clean Ir(111) surface, Pt atom (in C9H15Pt; bonded to 8 C) of the adsorbed product of the step Pt(MeCp)Me3 → C9H15Pt* + H* (Pt(MeCp)Me3 dissociates at a C-H bond of the ring's methyl), coverage 0.98 × 10¹⁴ cm⁻² by r²SCAN ΔSCF on r²SCAN+rVV10 geometries (remark: not checked against measurements; the product may have lower forms; less sure for a transition metal in a compound) → initial-state part of the Pt 4f7/2 shift (relative to Pt bonded to 8 C in gaseous Pt(MeCp)Me3, after adding the adsorbate-free surface's work function) 2.41 eV